Computed values

compound & symmetry & system & functional & remark & result \\
\hline
4H-SiC(0001) that is otherwise covered with H & - & reaction C3H8(g) → CH(CH3)2* + H* (dissociative adsorption) at two neighbouring top atoms (bare Si and bare Si), A = 0.98 nm² per surface cell & ωB97M-V//r2SCAN+rVV10 & not checked against measurements; its electronic state is in doubt & adsorption energy prior to reaction, negative for binding -0.30 eV; reaction energy relative to the separated reactants -2.93 eV \\
CaZn2 & Imma & r2SCAN structure, axes a < b < c & DFT-HSE06 & - & ballistic-limit conductance per cross-sectional area, current crossing the (111) plane 0.515 ×10¹⁵ S/m² \\
the aqueous oxidation of the Si-Ge bond of SiH3-GeH3 (a cluster model of SiGe) by H2O2 & - & 3 further explicit waters, etchant at 1 mol/L, multistep oxidation & r2SCAN-D4/SMD//B3LYP-D4 & this method missed its lab check; ωB97M-V's barriers for Ge and SiGe are far above those from measured etch rates & overall free-energy barrier ΔG‡ (25 °C, largest climb from the reactants or any earlier minimum) 88.2 kJ/mol; log10(k_Eyring/s⁻¹) per bond at 25 °C with 1 mol/L etchant -2.7 \\
adsorbate-free Cu(111) surface & - & ordered monolayer of the alkyne C8H6 (R-C≡CH → RCC* + ½ H2, R = phenyl), surface density 3.64 molecules per nm², 1 in each cell & rev-vdW-DF2 & this kind of calculation missed its lab check; such changes were mostly too negative & ΔΦ -1.57 eV \\
interstitial Al in amorphous MgSiO3 & - & ensemble mean over amorphous models, lowest-energy site in each & DFT-r2SCAN & not checked against measurements; a learned potential made the glass; charge or spin leaves the guest in some cells & donor level (+/0) above E_v 4.05 eV \\
β-Si3N4 & P63/m & C on Si's site next to Hf on Si's site, charge -2, C1 symmetry, local vibrational mode: the 2nd highest of 2, mainly a stretch of N-C & DFT-r2SCAN & - & ¹²C→¹³C isotope shift of the harmonic frequency for the defect's C atom -24.0 1/cm; harmonic wavenumber shift Δν for ¹⁵N-for-¹⁴N substitution at one nitrogen atom 1.38 Å from the defect's carbon -15.3 1/cm \\
the 180° domain wall on (11-20) in wurtzite Al0.833Sc0.083Ga0.083N & - & the armchair inversion boundary, one random arrangement of 240 sites & r2SCAN on r2SCAN+rVV10 geometries & not checked against measurements & domain wall formation energy per unit area 270 mJ/m²; average activation energy per unit wall area for moving a flat domain wall by one step 296 mJ/m² \\
gas-phase dissociative electron attachment e⁻ + Si(iBu)Cl3 → SiCl3 + iBu⁻ & - & - & PBE0-D3(BJ)//ωB97X-D3(BJ) & not checked against measurements & thermodynamic threshold (T = 0 K) 3.80 eV \\
cubic Mo & #229 & isolated 0.63 nm thick (100) slab, 4 atomic layers thick, top surface covered by an ordered hydrogen overlayer at 10.1 atoms nm⁻² & PBEsol on rescaled r2SCAN geometries & this method missed its lab check on elements' work functions & average work function of the top and bottom surfaces 4.37 eV \\
O_i in amorphous InGaZnO4 with a low mass density of 5.24 g/cm³ & - & at a site where it rests at charge 0 as a peroxide ion, with O bonded to Ga at 1.99 Å, In at 2.21 Å, and O bonded to Zn at 2.07 Å, In at 2.25 Å, Zn at 2.29 Å, Fermi level at the conduction band minimum, against ½O2 & DFT-r2SCAN & a learned potential made the glass; not checked against measurements, and a related check on crystals missed; one site in one model; includes a lasting rearrangement of the glass & E_f (q = -2) -1.29 eV \\
interstitial H in amorphous In-Zn oxide (In:Zn = 1:2) & - & 156-atom sample no. 6 & HSE06 + transition-state theory with r2SCAN prefactors & a learned potential made the glass; the activation energy is too high, to judge by measurements & log10(D [cm²/s]) (q = +1, T = 100 °C) -17.5; log10(D [cm²/s]) (q = +1, T = 200 °C) -13.9; log10(D [cm²/s]) (q = +1, T = 300 °C) -11.6; log10(D [cm²/s]) (q = +1, T = 400 °C) -9.9 \\
the reaction H2O* + O* → 2 OH* on Si-terminated NbSi2(10-12) & - & - & harmonic transition-state theory on optB88-vdW//rev-vdW-DF2 & the same calculation in rev-vdW-DF2 missed its lab check on barriers & log10 of the reverse rate coefficient in s⁻¹ per surface site at 300 °C, for unit coverages of the reacting species 7.1 \\
van der Waals stack of two identically oriented BN monolayers in the Ab Bc arrangement & - & P_⊥ = 2 GPa, sites bottom → top, anions uppercase & r2SCAN+rVV10 & not checked against measurements & E_v(K) vs. top-surface vacuum level -5.945 eV; share of the VBM partial charge density in layer 1 from the bottom 100 %; share of the VBM partial charge density in layer 2 from the bottom 0.00 %; conduction band minimum at M relative to the top vacuum level -0.895 eV; share of the CBM partial charge density in layer 1 from the bottom 36 %; share of the CBM partial charge density in layer 2 from the bottom 64 % \\
Si–N bond cleavage in Si(NH2)3-N(CH3)2 (a cluster model of SiCN) by HF in aqueous solution & - & associative pathway, 3 additional explicit waters, etchant concentration 1 mol/L & r2SCAN-D4/SMD//B3LYP-D4 & this method missed its lab check & Gibbs free energy of the reactant complex relative to the separated reactants at 25 °C -34.5 kJ/mol; relative Gibbs energy of TS1 (Si-F formation, 25 °C, separated reactants taken as zero) -8.6 kJ/mol; free energy ΔG of the reaction intermediate referenced to infinitely separated reactants (adduct, 25 °C) -58.3 kJ/mol; ΔG_TS2 relative to the free reactants (Si-N breaking, T = 25 °C) -47.9 kJ/mol; relative Gibbs energy of the post-reaction complex (25 °C, separated reactants as zero) -110.1 kJ/mol \\
the gas-phase dissociation SnCl3(OCH2CF3) → SnCl3 + OCH2CF3 & - & - & ωB97M-V//ωB97X-D3(BJ) & not checked against measurements & 0 K bond dissociation energy 3.14 eV \\
interstitial Cu in amorphous ZrSiO4 & - & charge state q = +1, arithmetic mean over cells & RPA on r2SCAN's orbitals & not checked against measurements; a learned potential made the glass; from 1 of 2 cells & Δ(migration barrier) vs r2SCAN, 10 Å from the lowest-energy site -0.10 eV \\
molecular N2 trapped interstitially in an amorphous In/Ga/Zn oxide, In:Ga:Zn = 2:1:1 & - & charge 0, as an N2 molecule, with N bonded to Zn at 2.24 Å, and N bonded to no metal & DFT-r2SCAN & a learned potential made the glass & interatomic distance in the N–N bond 1.096 angstrom; highest harmonic vibrational frequency of the defect atoms (host fixed) 2358 1/cm; mean q_Bader of that N -0.06 e \\
gas-phase reaction Mg(NMe2)2 + NH3 → Mg(NH2)(NMe2) + HNMe2 & - & - & ωB97M-V//PBE0-D3(BJ) & not checked against measurements; the saddle lies below the separated products; the reactants first form a complex; the barrier from the reactants' complex may be much higher & ΔH‡ (298 K), one step, relative to separated reactants -57.0 kJ/mol; apparent Gibbs free energy barrier of the single step at 298 K and 1 bar, relative to infinitely separated reactants -13 kJ/mol; apparent Gibbs free energy barrier of the single step at 500 K and 1 bar, relative to infinitely separated reactants 17 kJ/mol; apparent Gibbs free energy barrier of the single step at 700 K and 1 bar, relative to infinitely separated reactants 46 kJ/mol \\
adsorbate-free Ru(0001) surface & - & ordered monolayer of the phosphonic acid C2H7O3P (R-PO(OH)2 → RPO3H* + ½ H2, R = ethyl), surface density 4.54 molecules per nm², 2 in each cell & rev-vdW-DF2 & - & average number of bonds anchoring the adsorbate to the surface 3 per molecule; mean molecule–substrate oxygen–ruthenium bond distance 2.23 angstrom \\
(100) surface of Si0.5Ge0.5 in the 2×1 reconstruction with one F at each end of every dimer & - & etch step (*Ge)(*Si)SiF2 + HF(g) → (*Ge)SiF3 + *SiH (HF breaking the Si-Si back bond; once the site has reacted with 1 F2), at the Si that starts bonded to F at 1.59, F at 1.59, Si at 2.34 and Ge at 2.38 Å, whose 2.34 Å bond breaks, 1.22 nm² cell & HSE06-D3(BJ)//r2SCAN+rVV10 with a ωB97M-V cluster correction & r2SCAN+rVV10 missed its lab check on barriers; one random arrangement of the alloy & ΔE‡ relative to the adsorbed reactants 1.67 eV; barrier height relative to the separated reactants 1.25 eV; back-reaction barrier 2.54 eV \\
monoclinic Hf0.5Zr0.5O2, space group P21/c, doped with gallium (6.25% of cation sites) and containing 1.56% compensating oxygen vacancies & - & on a (001) polar-phase template at +3% epitaxial strain, in its own energetically favored orientation, one Hf15Zr15Ga2O63 quasirandom configuration & r2SCAN+rVV10 & - & cell volume normalized per cation site 35.09 Å³; half the trace of the in-plane stress tensor (tensile positive) 4.0 GPa \\
a 4-atom Cu cluster on bare α-MoO3(010) & - & lowest form found, unreacted with the surface & HSE06+D3(BJ)//r2SCAN+rVV10 & the same calculation in r2SCAN+rVV10 missed its lab check; may include a change of the surface itself; the program warned about an electronic state & average adatom–adatom binding energy per atom of the cluster, isolated-adatom reference (positive = attractive) 0.24 eV; energy released per atom on forming the adsorbed cluster from free gas-phase atoms (positive if exothermic) 2.53 eV; fragmentation energy, N → 2 + 2 atoms, both fragments adsorbed 0.68 eV \\
a free-standing (-111) film of 5 cation layers cut from monoclinic (P21/c) Hf0.5Zr0.5O2 & - & Hf and Zr in alternate planes, 2×1 cell, bare & r2SCAN+rVV10 & not checked against measurements & distance between cation planes 1 and 2, counting inward from the surface (average of top and bottom faces) 3.163 angstrom; distance between cation planes 2 and 3, counting inward from the surface (average of top and bottom faces) 3.151 angstrom \\
polar orthorhombic (Pca21) ZrO2 with Ca on 3.12% of the cation sites and compensating vacancies on 1.56% of the O sites & - & (111) film biaxially strained by -3%, one Zr31CaO63 SQS, P reversal in 32 f.u., lowest path found, path unconstrained & r2SCAN+rVV10 & not checked against measurements; the path passes a structure below both polar states & ferroelectric switching barrier 18.6 meV per formula unit \\
bare Rh(111) slab & - & N atom (in C6H18N3Si; bonded to 2 C and Si, and to Rh of the surface; one of 2 alike) of reacted SiH(NMe2)3 (split into C6H18N3Si (on Rh) and H (on Rh)), 1.01 nm⁻² coverage & r2SCAN+rVV10 & other products may be lower & minimum N–C bond length 1.47 angstrom; max. N-C bond distance 1.48 angstrom; N–Si bond length 1.83 angstrom; r(N_ads–Rh_surf) 2.17 angstrom; height along the surface normal, measured from the adsorbate-free slab's topmost heavy atom 2.3 angstrom \\
hydroxylated wurtzite ZnO(0001) surface with a bridging OH density of 5.6 nm⁻² & - & reaction O-InMe2* + H2O → O-InMe(OH)* + CH4 (co-reactant's ligand exchange; following O-H* + InMe3 → O-InMe2* + CH4; the grafted In is bonded to one O and one OH of the surface), A = 1.08 nm² per surface cell & rev-vdW-DF2//r2SCAN+rVV10 & not checked against measurements; the polar slab has an unscreened field & adsorption energy prior to reaction, negative for binding -1.05 eV; ΔE_rxn from the separated reactants to the separated products -1.21 eV; overall reaction energy at the best site found, separated reactants to separated products -1.22 eV; ΔE_rxn from the separated reactants to the adsorbed products, prior to desorption -1.40 eV; energy cost of desorbing the gaseous product from the surface 0.19 eV \\
beryllium–vanadium neutral-atom pair in isolation & - & pair energy minus the sum of the isolated-atom energies, lowest state found & scalar-relativistic PBE0 & not checked against measurements & interaction potential at an internuclear distance of 0.3 Å 886.7 eV; interaction potential at an internuclear distance of 0.35 Å 607.9 eV; interaction potential at an internuclear distance of 0.4 Å 432.7 eV; interaction potential at an internuclear distance of 0.45 Å 318.8 eV; interaction potential at an internuclear distance of 0.5 Å 241.4 eV; interaction potential at an internuclear distance of 0.6 Å 144.3 eV \\
aqueous reaction HCl + [Si(OH)3(OAl(OH)3)]⁻ → Si(OH)4 + [AlCl(OH)3]⁻ & - & un-ionized molecules at 1 M in pure water, without explicit solvation & r2SCAN-D4/SMD//B3LYP-D4 & checked against only a few measurements & reaction free energy at 25 °C -25.9 kJ/mol \\
monoclinic HfO2 & P21/c & Au on Hf's site, charge 0, spin 1/2, about C1 symmetry, nucleus: Hf with 7 O at 2.04 to 2.26 Å, 2.1 Å from the atom with the most spin & DFT-HSE06 & this charge is never the stable one; the isotropic part lacks core polarization & isotropic component of the ¹⁷⁷Hf hyperfine tensor -19.6 MHz; ¹⁷⁷Hf dipolar HFC A_dip (A∥ = A_iso + 2A_dip) -0.88 MHz \\
anatase TiO2 & #141 & point defect Ge_Ti, charge +1, spin 1/2, about Cs symmetry, nucleus: Ti with 6 O at 1.83 to 2.09 Å, 2.09 Å from the atom with the most spin & DFT-HSE06 & - & local p-channel spin population (PAW-sphere projection) -0.003 electrons; d-orbital spin population in the atom's PAW sphere -0.021 electrons \\
aqueous cleavage of the Ge-Ge bond of Ge(OH)2-Ge on an edge of a ten-atom cage cut from germanium and capped with H, as on a (100) face (a cluster model of germanium) by HF & - & associative pathway, 3 additional explicit waters, etchant concentration 1 mol/L & LC-ωPBE-D3(BJ)/SMD//B3LYP-D4 & this method missed its lab check; the change with temperature is unreliable; ωB97M-V's barriers for Ge and SiGe are far above those from measured etch rates & log10(k_Eyring/s⁻¹) per bond at 80 °C with 1 mol/L etchant -10.6 \\
adsorbed AlFI2 on Al/Rh-terminated RhAl(110) & - & - & rev-vdW-DF2 & this method missed its lab check; a bond is so stretched that an adsorbate may be little more than its pieces; some starts fell apart, so it may be short-lived & E_ads (negative if bound) -3.14 eV; formation energy taking Al(s), HF(g), HI(g) and H2(g) as the reference states -6.18 eV \\